Computed values

Crystal & Symmetry & Case & Functional & Remark & Result & observed \\
\hline
BaUSi$_{2}$O$_{8}$ & Cmcm & $\mathrm{O_{i}}^{0}$ defect, 24-atom simulation cell & SCAN+rVV10 & - & largest local spin magnetic moment μ$_{spin}$ 1.064 μB & - \\
Cs$_{3}$RbRhO$_{4}$ & Cm & - & HSE06 & - & largest local spin magnetic moment μ$_{spin}$ 1.706 μB; median photon energy hν for optical transitions 7.956 eV; Cs$_{4}$RhO$_{4}$–Rb$_{4}$RhO$_{4}$ mixing energy (C2/m endmembers as reference) 1.307 meV/atom & - \\
HoBi$_{2}$O$_{4}$Cl & P4/mmm & - & r2SCAN & - & largest local spin magnetic moment μ$_{spin}$ 3.938 μB & - \\
TiPtSTe$_{3}$ & P3m1 & - & HISS & - & largest local spin magnetic moment μ$_{spin}$ 0.068 μB & - \\
Sr$_{2}$CuCrO$_{3}$S & P4/nmm & (100)-oriented surface, 5.8 Å thick film & r²SCAN+rVV10 & - & largest local spin magnetic moment μ$_{spin}$ 2.456 μB & - \\
Ag$_{2}$Cr$_{2}$SiS$_{6}$ & C2/m & - & HSE12 & not the ground state & largest local spin magnetic moment μ$_{spin}$ 2.964 μB & - \\
spinel nickel orthogermanate & - & $\mathrm{Mn_{Ge}}$ defect, on 1 of 8 sublattice sites & r²SCAN+rVV10 & doubtful: the result may have an error that comes from the set-up or the analysis & largest local spin magnetic moment μ$_{spin}$ 3.138 μB & - \\
CuMoO4-III & P-1 & - & SOGGA & not the ground state; doubtful & largest local spin magnetic moment μ$_{spin}$ 0.046 μB & - \\
calcium pyroselenite & C2/c & $\mathrm{Cu_{i}}^{0}$ defect, 32-atom simulation cell & HSE06 & doubtful: differences from other cells or methods may come from unequal k-meshes, smearings or other settings & largest local spin magnetic moment μ$_{spin}$ 0.183 μB & - \\
Sr$_{2}$MnO$_{3}$F & P4/nmm & (100)-oriented surface, 7.6 Å thick film & HSE06 & not the ground state & largest local spin magnetic moment μ$_{spin}$ 3.399 μB & - \\
ilmenite nickel titanium trioxide & R-3 & - & r2SCAN & - & largest local spin magnetic moment μ$_{spin}$ 1.643 μB; median photon energy hν for optical transitions 6.043 eV & ordered moment 2.3 μB (for Ni, neutron diffraction) \\
NdTlMo$_{2}$O$_{8}$ & P4/nnc & - & PBEsol+SOC & doubtful & largest local spin magnetic moment μ$_{spin}$ 2.755 μB; magnitude of the largest atomic orbital magnetic moment 2.803 μB & - \\